Simulation summary

| compound | symmetry | system | theory | change in the relaxation volume on pairing [Å³] | largest displacement of a host atom [Å] | Bader charge of C [e] | shortest C-Cu distance [Å] | Bader charge of F [e] | shortest F-Cu distance [Å] |
|---|---|---|---|---|---|---|---|---|---|
| copper (Cu) | Fm-3m | C_i–F_Cu defect pair, supercell of 108 sites, pair distance 3.57 Å, 1 shared host neighbour, C with 6 neighbouring Cu | r²SCAN | 0.4 | 0.16 | -0.94 | 1.90 | -0.76 | 2.17 |